[r2SCAN] KSrGdWO₆ in F4̄3m, #216: density ρ = 6.45 g/cm³, E_hull (compound itself excluded from the hull) = 43 meV/atom, cohesive energy = 6.07 eV per atom
[r2SCAN+rVV10] RbSiH₃ (rubidium silanide) in P2₁/m, #11: density ρ = 2.20 g/cm³, E_hull (compound itself excluded from the hull) = 50 meV/atom, cohesive energy = 2.73 eV per atom
[PBE] EuPt₂In in P6₃/mmc, #194: density ρ = 12.59 g/cm³, E_hull (compound itself excluded from the hull) = 58 meV/atom, cohesive energy = 4.60 eV per atom, N(E_F) = 1.09 per eV per atom
[r2SCAN+U] LiCaVO₄ in Imma, #74: density ρ = 3.18 g/cm³
[r2SCAN] LaAuSn in P6₃/mmc, #194: density ρ = 9.34 g/cm³, E_hull (compound itself excluded from the hull) = 28 meV/atom, cohesive energy = 4.47 eV per atom, N(E_F) = 0.42 per eV per atom
[r2SCAN] Ti₂CBi in P6₃/mmc, #194: density ρ = 8.27 g/cm³, cohesive energy = 5.43 eV per atom, N(E_F) = 0.75 per eV per atom
[r2SCAN] NaIO₄ (sodium periodate) in P2₁2₁2, #18: density ρ = 4.73 g/cm³, E_hull (compound itself excluded from the hull) = 231 meV/atom, cohesive energy = 2.85 eV per atom [lab value: NaIO4 (tetragonal, I41/a): density = 4174 kg/m³ (298 K)]
[r2SCAN] NaEu(CO₃)₂ in R3̄, #148: density ρ = 3.95 g/cm³, E_hull (compound itself excluded from the hull) = 31 meV/atom, cohesive energy = 5.65 eV per atom
[r2SCAN+rVV10] Hf2BrCl5 in Amm2, no spin: density ρ = 4.79 g/cm³, cohesive energy = 4.61 eV per atom
[PBE] CsLaNb₂O₇ in P4/mmm, #123: density ρ = 5.33 g/cm³, E_hull (compound itself excluded from the hull) = 26 meV/atom, cohesive energy = 6.54 eV per atom
[r2SCAN] CsNaZrF₆ in F4̄3m, #216: density ρ = 3.55 g/cm³, E_hull (compound itself excluded from the hull) = 34 meV/atom, cohesive energy = 5.05 eV per atom
[r2SCAN+rVV10] Ruddlesden–Popper Li₂La₂Ti₃O₁₀: density ρ = 5.11 g/cm³, E_hull (compound itself excluded from the hull) = 15 meV/atom, cohesive energy = 6.64 eV per atom